{"compound": "cubic Ti3Rh", "space_group": "Pm-3n", "method": "DFT-PBEsol", "N(E) within ~0.2 eV of EF [states/eV per atom]": 1.470}
{"compound": "orthorhombic Ta2Al3Pb", "space_group": "Fmmm", "method": "rVV10", "N(E) within ~0.2 eV of EF [states/eV per atom]": 0.382}
{"compound": "Zr2AlC MAX phase", "space_group": "P6_3/mmc", "method": "TM", "N(E) within ~0.2 eV of EF [states/eV per atom]": 0.320}
{"compound": "CrSi2-type tantalum digermanide", "system": "pressurized to 20 GPa", "method": "DFT-PBEsol", "N(E) within ~0.2 eV of EF [states/eV per atom]": 0.357}
{"compound": "Zr2NbIn", "space_group": "P4/mmm", "method": "WC", "N(E) within ~0.2 eV of EF [states/eV per atom]": 0.970, "mean Fermi velocity ⟨vF⟩ [10⁵ m/s]": 3.539}
{"compound": "orthorhombic WRuIrRh", "space_group": "Pmmm", "system": "in the unit cell of WRuIrCo", "method": "r²SCAN+rVV10", "N(E) within ~0.2 eV of EF [states/eV per atom]": 0.392, "mean Fermi velocity ⟨vF⟩ [10⁵ m/s]": 6.476, "direction-averaged Drude plasma frequency [eV]": 6.168, "orientation-averaged ρλ product [10⁻¹⁶ Ω m²]": 10.22}
{"compound": "rhombohedral BaSrPdGa", "space_group": "R3m", "system": "pressurized to 4 GPa", "method": "DFT-r2SCAN", "N(E) within ~0.2 eV of EF [states/eV per atom]": 1.007, "mean Fermi velocity ⟨vF⟩ [10⁵ m/s]": 3.084}
{"compound": "CdYAl", "space_group": "P63/mmc", "method": "WC", "N(E) within ~0.2 eV of EF [states/eV per atom]": 0.682}
{"compound": "Nb3In", "space_group": "Cmcm", "method": "DFT-r2SCAN", "N(E) within ~0.2 eV of EF [states/eV per atom]": 0.648, "ΔE relative to P4/mmm [meV/atom]": 9.32}
{"compound": "rhombohedral SrNiAuCd", "space_group": "R3m", "system": "+4.5% (11-20) biaxial strain", "method": "r²SCAN+SOC", "N(E) within ~0.2 eV of EF [states/eV per atom]": 0.451, "mean Fermi velocity ⟨vF⟩ [10⁵ m/s]": 5.238}
{"compound": "tetragonal Pt3Pd", "space_group": "I4/mmm", "system": "-1.5% (001) biaxial strain", "method": "rMS-RPBEl", "N(E) within ~0.2 eV of EF [states/eV per atom]": 1.736, "mean Fermi velocity ⟨vF⟩ [10⁵ m/s]": 3.428, "energy relative to the unstrained structure [meV/atom]": 5.249, "mean in-plane stress σ∥ (positive = tensile) [GPa]": -3.983}
{"compound": "cubic Rh2CuGe", "space_group": "Fm-3m", "method": "HSEsol+SOC", "N(E) within ~0.2 eV of EF [states/eV per atom]": 0.266, "mean Fermi velocity ⟨vF⟩ [10⁵ m/s]": 7.488}
{"compound": "tetragonal ZnYSn2", "space_group": "I4/mmm", "method": "DFT-PBEsol", "N(E) within ~0.2 eV of EF [states/eV per atom]": 0.382, "mean Fermi velocity ⟨vF⟩ [10⁵ m/s]": 8.270, "Hill-averaged shear modulus GH [GPa]": 42.89, "VRH Young's modulus [GPa]": 106.7, "elastic tensor component C11 [GPa]": 107.6, "elastic tensor component C12 [GPa]": 60.11}
{"compound": "cubic NbV4W", "space_group": "F-43m", "method": "DFT-PBEsol", "N(E) within ~0.2 eV of EF [states/eV per atom]": 0.516, "Hill-averaged shear modulus GH [GPa]": 83.41, "VRH Young's modulus [GPa]": 222.8, "elastic tensor component C11 [GPa]": 334.3, "elastic tensor component C12 [GPa]": 171.8, "elastic tensor component C44 [GPa]": 84.90}
{"compound": "trigonal Fe2Co3Sn", "space_group": "P-3m1", "method": "PBEsol+SOC", "N(E) within ~0.2 eV of EF [states/eV per atom]": 1.106, "maximum local spin moment [Bohr magnetons]": 2.864, "maximum absolute site-resolved orbital moment m_orb [Bohr magnetons]": 0.071}
{"compound": "tetragonal PtAgCu", "space_group": "I4mm", "method": "DFT (LDA)", "N(E) within ~0.2 eV of EF [states/eV per atom]": 0.406}